DFT results

Crystal	Symmetry	System	Method	Remark	Result	expt.
orthorhombic copper germanium sulphide (Cu2GeS3)	Imm2, orthorhombic	(001) in-plane biaxial strain of +1.5%	DFT (r2SCAN)	-	lattice constant a 3.802 Å; lattice constant b 11.27 Å; lattice constant c 5.180 Å; density 4.427 g/cm³; mean distance to the nearest neighbour 2.255 Å; shortest distance from Cu to its first shell of neighbours 2.279 Å	unstrained Cu2GeS3 (cubic, F-43m): density 4.45 g/cm³ (experimental, not X-ray)
Cd4ScAlO7	P63/mmc	on the lattice of Zn4ScAlO7	hybrid DFT (HSE06)	-	calculated smallest direct gap 2.260 eV	-
Ba3SrNi2Sb2O12	P-4m2	on the lattice of Ba3SrNi2Bi2O12	hybrid DFT (HSE06)	-	largest spin moment on one atom 1.464 μB	-
BaSrCrNbO6	F-43m	spins alternating (001) planes	DD-RSH-CAM	-	net moment 0.00 μB/atom	-
hexagonal vanadium(IV) telluride (VTe2)	P63mc, hexagonal	(0001) in-plane biaxial strain of +0.75%	rev-vdW-DF2	doubtful: the average over energy may be far from the value at the Fermi level itself, and can even change the other way	density of states within about 0.2 eV of the Fermi level 0.679 states/eV per atom	-
tetragonal NpPd5Al2	I4/mmm, tetragonal	-	hybrid DFT (HSE06)	not the ground state	net moment 0.41 μB/atom	-
wurtzite-stannite MgCu2SiS4	-	(001) in-plane biaxial strain of +1%	hybrid DFT (HSE06)	-	longest distance from Mg to its first shell of neighbours 2.491 Å	-
Ga2SeSTe	Cc	+3% shear strain between [010] and [001]	hybrid DFT (HSE06)	-	calculated smallest direct gap 2.799 eV; hole mass (harmonic mean over directions) 0.537 m_e; median energy of the optical transitions 5.983 eV	-